First-principles data

| Compound | Symmetry | System | Theory | Result |
|---|---|---|---|---|
| tetragonal ordered CsK$_{0.5}$Rb$_{0.5}$S | #115 | - | PBEsol | electron effective mass m* 0.34 m_0 |
| orthorhombic ScCoIr$_{2}$B$_{2}$ (scandium cobalt iridium boride) | #66 | +2% biaxial strain in the (010) plane | LDA | mean density of states in a window of roughly ±0.4 eV centred on E$_{F}$ 0.491 states/eV per atom |